{"formula": "Sr16Mn8O29", "sg": "P1, triclinic", "xc": "r2SCAN", "paramagnetic Curie–Weiss temperature [K]": -94}